| Crystal | Space group | Theory | Result |
|---|---|---|---|
| cubic perovskite LiBaF3 | - | DFT-r2SCAN | nearest neighbours (Li–F) 1.99 Å; nearest neighbours (Ba–F) 2.82 Å |
| Mn3PS8 | R-3m | r2SCAN+rVV10 | nearest neighbours (P–S) 2.29 Å; nearest neighbours (Mn–S) 2.32 Å |
| weberite-type La3TaO7 | - | DFT-r2SCAN | nearest neighbours (Ta–O) 1.99 Å; nearest neighbours (La–O) 2.33 Å |
| BaPb2(CO3)2F2 | R-3m | r2SCAN+rVV10 | nearest neighbours (C–O) 1.29 Å; nearest neighbours (Pb–F) 2.22 Å; nearest neighbours (Ba–O) 2.82 Å |
| CuGaTeSe | Cc | r2SCAN+rVV10 | nearest neighbours (Cu–Se) 2.40 Å; nearest neighbours (Ga–Se) 2.44 Å; nearest neighbours (Cu–Te) 2.55 Å |
| SrIr2As2 | I4/mmm | DFT-r2SCAN | nearest neighbours (Ir–As) 2.46 Å; nearest neighbours (Sr–As) 3.32 Å |
| Bi2(SeO4)(TeO3)2 | C2/c | DFT-r2SCAN | nearest neighbours (Se–O) 1.65 Å; nearest neighbours (Te–O) 1.87 Å; nearest neighbours (Bi–O) 2.21 Å |
| Ag3Sc3HfS8 | C2/m | DFT-r2SCAN | nearest neighbours (Ag–S) 2.49 Å; nearest neighbours (Hf–S) 2.55 Å; nearest neighbours (Sc–S) 2.58 Å |
| B1 LaSb | - | r2SCAN+rVV10 | nearest neighbours (La–Sb) 3.27 Å |
| HgInPSe | R3m | r2SCAN+rVV10 | nearest neighbours (Hg–P) 2.47 Å; nearest neighbours (In–P) 2.55 Å; nearest neighbours (In–Se) 2.62 Å |
| klockmannite CuSe | - | DFT-r2SCAN | nearest neighbours (Cu–Se) 2.30 Å |
| Ag2AlBr5 | C2/c | r2SCAN+rVV10 | nearest neighbours (Al–Br) 2.29 Å; nearest neighbours (Ag–Br) 2.75 Å |